Calculated properties

ωB97M-V/SMD//B3LYP-D4 with no outer waters run on [Mn(C2H2N3)(H2O)5]⁺ in aqueous solution, octahedral, sextet, ligand bound by 1 ring N; ligand, in any protonation state: 1,2,4-triazole finished: Mn–N(ring) Wiberg bond index = 0.23, min. Mn–O(aqua) Wiberg bond order (WBO) = 0.14, largest Mn–water Wiberg bond order = 0.15